| crystal | space group | case | functional | remark | result |
|---|---|---|---|---|---|
| MgZn2WN4(100) | I-42m | d_slab = 4.7 Å | HISS | - | calculated smallest direct gap 1.591 eV |
| AgAlSe2 | P-4m2 | tin-on-aluminum substitution, 1-in-8 replacement | LDA | doubtful: the moment doesn't fit the electron count, so bands are partly filled on this k-mesh | net spin moment of the cell 0.843 μB; largest spin moment on one atom 0.118 μB |